formula  system  functional  Wiberg bond index of the Ge–Si bond to the leaving group  intrinsic atomic orbital (IAO) charge on the Ge center [e]  IAO charge on the leaving Si [e]
first intermediate in the aqueous oxidation of the Ge-Si bond of Ge(OH)-Si at a corner of a ten-atom cage cut from silicon and capped with H, as on a (111) face, with Si elsewhere (a cluster model of SiGe) by H2O2  3 further explicit waters, etchant at 1 mol/L, multistep oxidation; at this point: with the bond whole  ωB97M-V/SMD//B3LYP-D4  0.88  0.20  0.61